Simulation summary

Q: What does HSE06 give for the (H_i–V_O) defect complex in monoclinic HfO2 (#14) (O site type: 3 × Hf at mean 2.08 Å, spin polarization 0 μB at q = +1 and 1 μB at q = 0) (remark: one charge is never the lowest (negative U); the host also self-traps holes; such values missed their lab check)?
A: The emission width at 0 K (hole capture at charge 0) is 0.51 eV.

Task: estimate the HISS result for interstitial Si in 3C-SiC (F-43m) (net spin 1 μB at charge +1 and 0 μB at charge 0) (remark: one charge is never the lowest (negative U); such values missed their lab check).
Answer: emission width at 0 K (electron capture at charge +1) 0.36 eV and emission width at 0 K (hole capture at charge 0) 0.40 eV